Computed values

* BAlAs2 (space group Pmm2, no. 25): r²SCAN volume 18.0 Å3/atom